r²SCAN predicts that a near-interface Si DB (three Si back bonds) with extra H in Al2O3/Si(001) (in the silicon, 0.9 Å away from interface 1 with Al2O3, top (001) face) (remark: one site in one model; shallow levels aren't counted; a lower structure may be missing) has a stable charge state throughout the Si band gap of 0.00 e.
HSE06 gives near-interfacial oxygen vacancy in the HfO2/Si(001) system (within the amorphous HfO2 layer, 1.1 Å from its boundary with the upper (001) face of Si (interface 1), 2 Hf and 1 Si in the site's first coordination shell) (remark: one site in one model; shallow levels aren't counted) a stable charge state throughout the Si band gap of 0.00 e.
r²SCAN gives a Si dangling bond (backed by three Si, a centre of the Pb family) near the interface of HfO2/SiO2 on Si(110) (0.9 Å into the Si from interface 4, the lower (110) face of Si against SiO2) (remark: one site in one model; shallow levels aren't counted) a stable charge state throughout the Si band gap of 0.00 e.
r²SCAN gives a Si dangling bond (backed by three Si, a model of the Pb1 centre) with added F near the interface of SiO2 on Si(001) (0.7 Å deep in Si, measured from interface 2) (remark: one site in one model; shallow levels aren't counted; a lower structure may be missing) a stable charge state throughout the Si band gap of 0.00 e.
HISS predicts that a Si dangling bond (backed by two N and one O) with B in place of the Si near the interface of Si4O5N2 on Si(001) (1.9 Å into the amorphous Si4O5N2 from interface 1) (remark: one site in one model; shallow levels aren't counted) has a stable charge state throughout the Si band gap of 0.00 e.
HISS gives an Si2=N• dangling bond near the Si2N2O/Si(001) interface (depth in a-Si2N2O = 4.6 Å, relative to interface 1) (remark: one site in one model; shallow levels aren't counted) a stable charge state throughout the Si band gap of -1 e.
r²SCAN gives V_O near an interface of Hf0.5Zr0.5O2/SiO2/Si(001) (1.8 Å into the amorphous Hf0.5Zr0.5O2 from interface 3, the second interface of SiO2 with Hf0.5Zr0.5O2, at a site bonded to 1 Hf + 1 Si) (remark: one site in one model; shallow levels aren't counted) a stable charge state throughout the Si band gap of 0.00 e.